{"compound": "rhombohedral ordered Sn0.75Ge0.25Te", "space_group": "R3m, #160", "method": "r2SCAN + spin-orbit coupling", "remark": "The undoped crystal's own electrons and holes change the coefficient by 10 μV/K or more up to 10¹⁸ per cm³ at 300 K, up to 10¹⁹ at 600 K and up to 10¹⁹ at 900 K, and the second set's often at heavier doping and lower temperature too. Those values hang on the gap, and on giving electrons and holes the same relaxation time. r2SCAN usually makes a gap too narrow. HSE06 gives these bands a gap of 0.17 eV", "ni at 300 K [per cm³]": 2.6e+17, "ni at 600 K [per cm³]": 2.9e+18, "ni at 900 K [per cm³]": 1.3e+19}